We ran DFT-HSE06 on (O$_{2}$)_i in a-InZnO (In:Zn = 1:5) (remark: a learned potential made the glass; not checked against measurements, and a related check on crystals missed) and found that its void-adjacent-site standard deviation of the effective U is 0.59 eV.